Computed values

Task: estimate the r2SCAN result for Ga₃As₂Sb (Cmc2₁, #36).
Answer: atomic volume 24.7 A^3/atom

Task: estimate the r²SCAN-L result for Al₃GaP₂As₂ (Amm2, #38) (+0.8% uniaxial strain along [100]).
Answer: atomic volume 21.6 A^3/atom

Task: estimate the r2SCAN result for manganese niobate (MnNb₂O₆) (C2/m, #12) (remark: doubtful; without LO-TO splitting).
Answer: highest-frequency Γ mode without LO–TO splitting 840 cm^-1

Q: What does HSE06 give for Li₃Ti₃Ir₃SnSi₂ (Imm2, #44) (+1.5% biaxial strain in the (100) plane)?
A: The calculated E_gap is 1.74 eV.